According to r2SCAN+rVV10, the reaction Sn* + 4 F* + 4 CH3COOH(g) → Sn vacancy + Sn(CH3COO)4(g) + 4 HF(g) at a top Sn atom (originally bonded to 6 F) on (001) SnF₄ surface (periodic surface cell, 1.65 nm² in area) (remark: this method missed its lab check on which materials etch) has an overall reaction energy per atom removed of 3.85 eV.